Within r2SCAN+rVV10, ordered Na$_{2.5}$Li$_{0.5}$Bi (space group Pmm2, #25) is found to have a theoretical density of 4.20 g/cm³ and a cohesive energy per atom of 2.02 eV atom⁻¹.
Within a calculation of effective masses (r2SCAN on HSE06's structure, without spin-orbit coupling), HgCdSi$_{2}$As$_{4}$ (space group I-4, #82) is found to have a ⟨m$_{h}$*⟩ of 0.26 m_0, an electron density-of-states effective mass of 0.06 m_0, an electron effective mass in the lightest direction of 0.05 m_0, a m*$_{e}$ along the heaviest axis of 0.06 m_0, an interband spacing to the next-higher band at the electron band edge of 0.87 eV and a hole density-of-states effective mass of 0.30 m_0.
Ba2NiPtN2 (space group P42/mnm, #136) was studied in r2SCAN meta-GGA, where its formation enthalpy equals -0.66 eV atom⁻¹.
Within r2SCAN meta-GGA, LiTi$_{2}$Al$_{3}$ (space group Cmmm, #65) is found to have a theoretical density of 3.22 g/cm³, a formation energy with respect to competing phases of 44 meV/atom, a cohesive energy per atom of 3.96 eV atom⁻¹ and a density of states at the Fermi level of 0.41 per eV per atom.
Li15Mg6Cu15Sb4 (space group P-3m1) was studied in GGA-PBEsol, where its theoretical density equals 4.49 g/cm³ and its density of states at the Fermi level equals 0.24 per eV per atom.
Na$_{4}$HgP$_{2}$ (space group R-3m, #166) was studied in r2SCAN+rVV10 with independent particles and HSE06's gap, at long wavelengths, where its IPA birefringence Δn(0) in the static limit equals 0.809 and its index of refraction n(λ → ∞) at the independent-particle level equals 2.44.
Within HSE06 hybrid DFT, Ba$_{3}$GeN$_{3}$H (space group P-6m2, #187) is found to have a formation enthalpy of -0.30 eV atom⁻¹.
Within r2SCAN+rVV10, Li$_{2}$BaSnS$_{4}$ (space group I-42m, #121) is found to have a bulk modulus K of 42 GPa.
Within r2SCAN meta-GGA, YB$_{3}$O$_{6}$ (space group P6$_{3}$/m, #176) is found to have a mean atomic volume of 15.3 Å³ per atom.
Within r2SCAN+rVV10, ZrTiS6 (space group P21/m) is found to have a mean atomic volume of 19.8 Å³ per atom.
Within GGA-PBEsol, TaVH$_{3}$ (space group Cmme, #67) (compare: mixture) is found to have a band gap calculated with the PBEsol functional of 0.00 eV.
Lu(NH3)I3 (space group Pm) was studied in HSE06 hybrid DFT, where its computed energy gap equals 3.16 eV.